amorphous C₉₆H₅₄ (a-C:H, [H] = 36 at.%), reaction C=C + H2O → C(OH)-CH of one molecule with one C=C bond, at one 1.34 Å bond picked as typical, with the attacked C bonded to 1 H and 2 C, and the double bond's other C to 3 C at angles of 117° and 126° to the bond, in the product | r2SCAN+rVV10 (remark: the glass is a bond-switching model) | distance from the attacked C to the double bond's other C: 1.52 Å | C–O_mol distance at the attacked C: 1.40 Å | O(molecule)–H(transferred) distance: 3.23 Å | distance from the double bond's other C to the transferred H: 1.09 Å